DFT results

formula; symmetry; case; method; calculated E_g (direct) [eV]
BrCl5CsRbTl2; Imm2; -; TPSS; 1.422
AlBGaN3; Cm; 8 GPa; r2SCAN; 3.031